Computed values

Ca-doped Ga17In19N36 layer with a thickness of 20 nm / HSE06 multiphonon and radiative capture coefficients in Shockley-Read-Hall statistics / decimal logarithm of the non-radiative Shockley–Read–Hall lifetime: -7.18 s